With HSE06+D3, we obtain for a sheet of IScTe in Pmmn (3-layer-thick film) a mean distance to the nearest neighbour of 2.894 Å, a height between the outermost atoms of 24.00 Å and a mean spacing of the layers of 8.819 Å.
With r2SCAN, we obtain for a NbSi₄Ti(001) slab in C2/m (7.2 Å slab) a mean distance to the nearest neighbour of 2.457 Å, a distance between the film's outermost nuclei of 5.599 Å and a shortest distance between two atoms of 2.318 Å.
With HSE06, we obtain for a KP₃Zn₄(112̄0) slab in R3̄m (10.0 Å slab) a mean distance to the nearest neighbour of 2.482 Å, a distance between the film's outermost nuclei of 9.012 Å and a shortest distance between two atoms of 2.296 Å.
Calculations on an Au₃GaMg₄(110) slab in P4/mmm (9.3 Å slab) with r2SCAN yield a mean distance to the nearest neighbour of 2.799 Å, a distance between the film's outermost nuclei of 7.201 Å and a shortest distance between two atoms of 2.766 Å.
Calculations on the (001) surface of NbVSi in Pnma (7.9 Å film) with r2SCAN yield a mean distance to the nearest neighbour of 2.492 Å, a distance between the film's outermost nuclei of 6.253 Å and a shortest distance between two atoms of 2.439 Å.
With PBEsol, we obtain for a N₂NbTa(100) slab in Imm2 (5.8 Å slab) a mean distance to the nearest neighbour of 2.066 Å, a distance between the film's outermost nuclei of 4.140 Å and a shortest distance between two atoms of 1.989 Å.
Calculations on an AlGa₃P₂Sb₂(112̄0) slab in R3m (8.2 Å slab) with r2SCAN yield a mean distance to the nearest neighbour of 2.421 Å, a distance between the film's outermost nuclei of 7.237 Å and a shortest distance between two atoms of 2.328 Å.
Calculations on a CrTa₃W₄(110) slab in P4/mmm (6.7 Å slab) with r2SCAN yield a mean distance to the nearest neighbour of 2.667 Å, a distance between the film's outermost nuclei of 4.520 Å and a shortest distance between two atoms of 2.480 Å.
With r2SCAN, we obtain for a CZr₂(101̄1) slab in R3̄m (11.3 Å slab) a mean distance to the nearest neighbour of 2.266 Å, a distance between the film's outermost nuclei of 9.746 Å and a shortest distance between two atoms of 2.208 Å.
Calculations on a (11-20) film of Ba5Sr2 (about 10 Å thick ({110} on the underlying cubic axes), with Ca for the outermost Ba) with PBEsol yield a mean distance to the nearest neighbour of 3.867 Å, a height between the outermost atoms of 6.449 Å and a distance from a replaced site to the nearest atom of the rest of the film of 3.790 Å.
Calculations on the (101) surface of Sc5AuCu4 in P4/mmm (12.7 Å film) with r2SCAN yield a mean distance to the nearest neighbour of 2.724 Å, a distance between the film's outermost nuclei of 11.99 Å and a shortest distance between two atoms of 2.549 Å.
With HSE06, we obtain for the (010) surface of K2ThAu2Te4 in C2/m (9.1 Å film) a mean distance to the nearest neighbour of 2.860 Å, a distance between the film's outermost nuclei of 7.779 Å and a shortest distance between two atoms of 2.589 Å.
With r2SCAN, we obtain for a CrMoTa₄(110) slab in P4/mmm (8.9 Å slab) a mean distance to the nearest neighbour of 2.627 Å, a distance between the film's outermost nuclei of 6.742 Å and a shortest distance between two atoms of 2.549 Å.
With r²SCAN+D3(BJ), we obtain for a sheet of SeTaTe in P3m1 (2-layer-thick film) a mean distance to the nearest neighbour of 2.660 Å, a height between the outermost atoms of 10.06 Å and a mean spacing of the layers of 6.633 Å.
Calculations on a FTl(010) slab in Pmmn (13.3 Å slab) with HSE06 yield a mean distance to the nearest neighbour of 2.492 Å, a distance between the film's outermost nuclei of 10.82 Å and a shortest distance between two atoms of 2.458 Å.
With PBEsol, we obtain for a (10-11) film of CoNi2Al2 (about 9 Å thick (on the ordered crystal's own axes), with Cu for the outermost Al) a mean distance to the nearest neighbour of 2.332 Å, a height between the outermost atoms of 7.506 Å and a distance from a replaced site to the nearest atom of the rest of the film of 2.446 Å.
With PBEsol, we obtain for a (10-10) film of Au5Ag (about 9 Å thick ({11-20} on the underlying hexagonal axes), with Ni for the outermost Au) a mean distance to the nearest neighbour of 2.479 Å, a height between the outermost atoms of 6.215 Å and a distance from a replaced site to the nearest atom of the rest of the film of 2.455 Å.
Calculations on the (100) surface of RbAuSeS2 in C2/c (12.1 Å film) with r2SCAN yield a mean distance to the nearest neighbour of 2.466 Å, a distance between the film's outermost nuclei of 11.36 Å and a shortest distance between two atoms of 2.213 Å.
With HSE06, we obtain for the (11-20) surface of KLaS2 in R-3m (12.7 Å film) a mean distance to the nearest neighbour of 2.892 Å, a distance between the film's outermost nuclei of 10.69 Å and a shortest distance between two atoms of 2.739 Å.
Calculations on a CuInTe₂(100) slab in Pmn2₁ (11.0 Å slab) with r2SCAN yield a mean distance to the nearest neighbour of 2.604 Å, a distance between the film's outermost nuclei of 9.226 Å and a shortest distance between two atoms of 2.501 Å.
With r2SCAN, we obtain for a N₃Ti₄(100) slab in I4/mmm (8.4 Å slab) a mean distance to the nearest neighbour of 2.036 Å, a distance between the film's outermost nuclei of 6.530 Å and a shortest distance between two atoms of 1.982 Å.
With r2SCAN, we obtain for the (001) surface of HfCoAl2 in Cmcm (9.9 Å film) a mean distance to the nearest neighbour of 2.459 Å, a distance between the film's outermost nuclei of 9.060 Å and a shortest distance between two atoms of 2.384 Å.
With r2SCAN, we obtain for a GeMg₄Rh₂Sn(112̄0) slab in P6̄m2 (8.8 Å slab) a mean distance to the nearest neighbour of 2.609 Å, a distance between the film's outermost nuclei of 7.795 Å and a shortest distance between two atoms of 2.348 Å.
Calculations on the (001) surface of TiGe in Cmcm (12.8 Å film) with r2SCAN yield a mean distance to the nearest neighbour of 2.561 Å, a distance between the film's outermost nuclei of 11.43 Å and a shortest distance between two atoms of 2.526 Å.
Calculations on an Ag₂Al(010) slab in Cm (7.3 Å slab) with r2SCAN yield a mean distance to the nearest neighbour of 2.709 Å, a distance between the film's outermost nuclei of 5.798 Å and a shortest distance between two atoms of 2.652 Å.
With r2SCAN, we obtain for the (100) surface of CaMg5La2 in I4/mmm (7.4 Å film) a mean distance to the nearest neighbour of 3.217 Å, a distance between the film's outermost nuclei of 5.290 Å and a shortest distance between two atoms of 3.103 Å.
Calculations on an Al₅Co₂Cu₂Ir(010) slab in C2/m (4.0 Å slab) with r2SCAN yield a mean distance to the nearest neighbour of 2.395 Å, a distance between the film's outermost nuclei of 2.287 Å and a shortest distance between two atoms of 2.311 Å.
Calculations on a ClLuO₃Se(010) slab in Pnma (6.8 Å slab) with HSE06 yield a mean distance to the nearest neighbour of 1.930 Å, a distance between the film's outermost nuclei of 5.883 Å and a shortest distance between two atoms of 1.677 Å.
With HSE06, we obtain for the (100) surface of Na2AgCl3 in I4/mmm (7.8 Å film) a mean distance to the nearest neighbour of 2.649 Å, a distance between the film's outermost nuclei of 6.434 Å and a shortest distance between two atoms of 2.534 Å.
With r2SCAN, we obtain for the (010) surface of Sc6AsS5 in C2/m (16.5 Å film) a mean distance to the nearest neighbour of 2.569 Å, a distance between the film's outermost nuclei of 15.01 Å and a shortest distance between two atoms of 2.450 Å.
With PBEsol, we obtain for a Co₃FePd₃(010) slab in Imm2 (7.1 Å slab) a mean distance to the nearest neighbour of 2.467 Å, a distance between the film's outermost nuclei of 5.712 Å and a shortest distance between two atoms of 2.342 Å.
Calculations on an AuCa₂Ge₂(010) slab in C2/m (4.4 Å slab) with r2SCAN yield a mean distance to the nearest neighbour of 2.651 Å, a distance between the film's outermost nuclei of 2.813 Å and a shortest distance between two atoms of 2.332 Å.